First-principles data

Compound & Space group & Case & Method & Remark & Result \\
\hline
I in place of one Si atom 1.5 Å below the Si-terminated CoSi2(111) surface & - & - & BEEF-vdW on rescaled rev-vdW-DF2 geometries & the same calculation in rev-vdW-DF2 missed its lab check on pure metals; the thin clean slab is slightly more stable with its upper planes slid; metastable, as the impurity lies over 1 eV lower away from the site & substitution energy of I for Si (I referenced to gas-phase HI minus ½ H2, Si to solid Si) 3.55 eV; segregation energy relative to the equivalent site 6.1 Å below the surface (negative if this site is favored) -0.07 eV \\
two-atom system of uncharged Na and Ag in free space & - & lowest electronic state found, relative to the separate atoms & scalar-relativistic CCSD(T) & not checked against measurements & potential energy of interaction with the atoms 1.1 Å apart 58.06 eV; potential energy of interaction with the atoms 1.2 Å apart 36.81 eV; potential energy of interaction with the atoms 1.3 Å apart 23.18 eV; potential energy of interaction with the atoms 1.4 Å apart 14.62 eV; potential energy of interaction with the atoms 1.5 Å apart 9.137 eV; potential energy of interaction with the atoms 1.6 Å apart 5.572 eV \\
Sc substituting for Ga paired with O substituting for N at the 180° domain wall on (10-10) in wurtzite GaN & - & the zigzag inversion boundary IDB*, charge +1, defect at (0.333, 0.667, 0) and (0.333, 0.667, -0.5) of the non-polar parent's cell, one defect per 99 Å² of wall, wall moving held flat & HSE06 on r2SCAN+rVV10 geometries & not checked against measurements & DW migration barrier, defect-free, same wall area 3.425 eV \\
reaction cyclo[CH(SiCl3)CHCHCHCH]* → (Cp)* + SiCl3* on Ni/Si-terminated NiSi(111) & - & - & harmonic transition-state theory on RPBE//rev-vdW-DF2 & - & log₁₀ of the forward rate constant k_f (s⁻¹) at 200 °C -1.6; log₁₀ of the forward rate constant k_f (s⁻¹) at 300 °C 1.1; log₁₀ of the forward rate constant k_f (s⁻¹) at 400 °C 3.0; log10 of the reverse rate constant in s⁻¹ at 300 °C, per site at unit coverages -4.4; log10 of the reactive sticking coefficient at 300 °C -14.1 \\
gaseous Ga(NCO) & - & name: (isocyanato)gallium & ωB97M-V//ωB97X-D3(BJ) & not checked against measurements & ionisation energy (vertical) 10.47 eV; ionization energy (adiabatic) 9.86 eV; VEA 0.15 eV; adiabatic electron affinity 0.29 eV; first VDE of the corresponding monoanion 0.39 eV \\
cleavage of the Sb(SH)–SH bond in gas-phase Sb(SH)2 & - & - & CCSD(T)//ωB97X-D3(BJ) & not checked against measurements & BDE at 0 K 2.38 eV \\
perovskite-type SrTiO3 in which calcium replaces 4 of the strontium atoms in 8 formula units & - & one quasi-random cell, (110) film clamped to the lattice of SrRuO3, space group P1, pseudocubic axes a ≤ b, single domain at 0 K and fixed strain & GGA-PBEsol & the same calculation in r2SCAN+rVV10 missed its lab check; the perovskite cell's tilts and polarity may come from its cation order; functionals give different space groups; for one orientation of the dopants; the cell is polar, so this may be a frozen ferroelectric's response; omits the quantum motion that keeps real SrTiO3 non-polar & effective dielectric constant perpendicular to the film plane over a ±1 MV/cm field range 133; induced polarization along the film normal at E = 1 MV/cm (stiffer bias polarity) 8.94 μC cm⁻²; volumetric energy storage density (ESD) at 1 MV/cm across the film thickness in the stiffer bias polarity 4.09 J/cm³ \\
calcium monosilicide & Cmcm, #63 & Ca_i center, in an open site, not as a dumbbell, lowest such form found & PBEsol + dilute-defect thermodynamics & not checked against measurements & apparent defect formation energy at 300 °C, stoichiometric composition 3.49 eV; effective formation energy at 300 °C with 0.2 at.% excess Ca 1.91 eV; effective formation energy at 300 °C with 0.2 at.% excess Si 4.46 eV \\
β-Si3N4(0001) with 6.0 NH2 and 6.0 NH per nm², after replacing 4.0 NH2 per nm² by Br & - & reaction NH2(surface) + 1/2 Br2(g) → Br(surface) + 1/2 N2(g) + H2(g), 1.50 nm² cell & RPBE//r2SCAN+rVV10 & not checked against measurements & avg. reaction energy, zero to current coverage 0.00 eV \\
CHC(C)OH(ads) → CHC(C)O(ads) + H(ads) on the Cu(111) surface & - & - & non-spin-polarized r2SCAN+rVV10//rev-vdW-DF2 & the same calculation in rev-vdW-DF2 missed its lab check; these minima needn't be the lowest & forward barrier height from the neighboring reactant-side minimum to the saddle point 1.792 eV; reverse activation energy relative to the adjacent product-side local minimum 0.963 eV \\
gaseous HfCl⁻ & - & triplet, anion of: hafnium monochloride & ωB97M-V//ωB97X-D3(BJ) & the singlet is spin-contaminated, so the true gap is probably about twice this & E(singlet) − E(triplet) 0.21 eV \\
Os3Sn7 & Im-3m, #229 & r2SCAN structure & HSE & - & average Fermi velocity 3.98 ×10⁵ m/s \\
fcc Ir Σ5 (001) twist grain boundary containing P & - & one solute atom per 0.74 nm² & r²SCAN & only its sign was checked against measurements & Rice-Wang embrittlement energy per solute atom, signed negative for embrittlers and positive for cohesion enhancers, solute not redistributed after cleavage -2.12 eV; change in the Griffith work of interfacial separation due to the solute (solute left at the site where cleavage finds it) -0.46 J m⁻² \\
ZrO2:Gd (Pca2₁, 6.25% cation-site substitution, 1.56% of O sites vacant for charge balance) & - & (111) film at +2% biaxial strain, one quasi-random Zr30Gd2O63 cell, uniform polarization reversal through the tetragonal structure & r2SCAN+rVV10 & the tetragonal structure is distorted; 4f levels left out & volume per cation at the transition state 35.00 Å³; calculated VBM–CBM gap (at the transition state) 4.13 eV \\
amorphous InZnO_x (In/Zn = 2/1) & - & Zn atom (bonded to 4 O at 1.94 to 2.07 Å), defect-free, quenched sample 2 & r2SCAN with semicore states & such values missed their lab check; a learned potential made the glass & QCC C_Q for Zn-67 19.0 MHz \\
clean p(2×2) Ge(100) with tilted (buckled) surface dimers and adsorbed MoF6 & - & coverage 0.78 per nm², intact & rev-vdW-DF2//r2SCAN+rVV10 & the same calculation in r2SCAN+rVV10 missed its lab check; partly dissociated, with a bond stretched by over 18%; the gap nearly closes, so it's sensitive to the cell and method & E_ad (negative values indicate attraction to the surface) -1.27 eV \\
elemental silicon & - & V_Si–Al_Si pair, net spin 0 μB at charge +1 and 1 μB at charge 0 & DD-r2SCAN & such values missed their lab check & reorganization energy in charge state +1, from the optimized geometry of charge state 0 0.06 eV; Huang–Rhys factor in charge state +1, starting from the geometry of charge state 0 7.0; effective vibrational energy ħΩ of the charge +1 state along the +1/0 configuration coordinate 9 meV; reorganization energy in charge state 0, from the optimized geometry of charge state +1 0.10 eV; Huang–Rhys factor in charge state 0, starting from the geometry of charge state +1 11; effective vibrational energy ħΩ of the charge 0 state along the +1/0 configuration coordinate 9 meV \\
reaction Co(tmeda)Cl2* → CoCl2* + tmeda* on Al/Co-terminated CoAl(110) & - & tmeda: tetramethylethylenediamine & harmonic transition-state theory on RPBE//rev-vdW-DF2 & may include the slab's own magnetism; only an estimate, as no saddle converged & log₁₀ of the forward rate constant k_f (s⁻¹) at 200 °C 5.6; log₁₀ of the forward rate constant k_f (s⁻¹) at 300 °C 7.0; log₁₀ of the forward rate constant k_f (s⁻¹) at 400 °C 8.0; log10 of the reverse rate constant in s⁻¹ at 300 °C, per site at unit coverages 7.8; log10 of the reactive sticking coefficient at 300 °C -11.0 \\
amorphous SiO2 with 4.1 OH per nm² & - & surface O atom (bonded to H and Si, and to Ta of the adsorbate; donating an H bond to O; 0.1 Å below the adsorbate-free surface's top heavy atom) beside intact adsorbed TaCl5, coverage 0.69 per nm² & r2SCAN+rVV10 & one small patch, and a learned potential made the glass; the surface is metastable, as it has a lower form & O–H bond length 1.02 Å; O–Si bond length 1.65 Å; O–Ta bond length to the adsorbate 2.24 Å; r(H···O) as hydrogen-bond donor 1.51 Å \\
amorphous indium gallium zinc oxide (In:Ga:Zn = 4:1:1 in atomic ratio) with interstitial hydrogen & - & - & HSE & a learned potential made the glass; not checked against measurements; the RPA puts such levels lower in energy; some of its traps are shallow in r2SCAN, and may ionise in a larger cell & sample-to-sample standard deviation of the +1/-1 charge-state transition level, between the ground-state sites of each charge 0.11 eV \\
chlorinated α-Al2O3(0001), with 5.1 terminal Cl and 5.1 bridging OH per nm² & - & band of the bend of OH bonded to three Al (the higher in wavenumber of 2 such; 7 modes per cell), 1.4 nm² cell & r2SCAN+rVV10 & such values missed their lab check in r2SCAN+rVV10 & harmonic wavenumber of the lowest mode in the band 1084 cm⁻¹; harmonic wavenumber of the highest mode in the band 1093 cm⁻¹ \\
tetragonal (P42/nmc) HfO2 with Y on 12.5% of the cation sites and compensating vacancies on 3.12% of the O sites, with the dopants clustered on neighbouring sites & - & stress-free, Hf28Y4O62 cell & r²SCAN & not checked against measurements; the tetragonal cell is distorted, and is tetragonal only on average; the cell is held, and may deform if free & ε_∞ (mean) 4.59 \\
monoclinic ZrO2 of space group P21/c doped with Gd (6.25% of cation sites) and Sc (6.25% of cation sites), compensated by vacancies on 3.12% of O sites & - & stress-free, one quasi-random Zr28Gd2Sc2O62 cell & GGA-PBEsol & not checked against measurements & ε_∞ (mean) 5.14 \\
amorphous HfO2 with 6.7 OH per nm² & - & reaction O-H* + SiMe3(NMe2) → O-SiMe3* + HNMe2 (first ligand exchange), 1.19 nm² cell & r2SCAN+rVV10 & one patch of a glass that a learned potential made; the saddle covers only part of the step & zero-point vibrational contribution to the activation energy out of the adsorbed precursor state 0.03 eV; ΔZPE of the transition state relative to the separated reactants 0.05 eV \\